Calculated properties

According to PBEsol, KMnSe2 (space group C2/c, No. 15) has a mean Mn-site bond distance (CN = 4) of 2.333 Å.
According to rev-vdW-DF2, Mn3GeO4 (space group Cm, No. 8) has a mean Mn-site bond distance (CN = 4) of 2.103 Å.